Calculated properties

At the rev-vdW-DF2 level, SOCl$_{2}$ adsorbed on the clean NiSi(010) surface, indexed in the Pnma setting with b shortest (molecular adsorption, coverage 0.89 nm⁻²) (remark: may include a relaxation of the slab itself; the thin slab distorts; the surface is metastable, as it has a lower form; at best metastable, as a reacted form is lower in r2SCAN+rVV10) shows a shortest bond from adsorbate O to surface Si of 1.75 Å.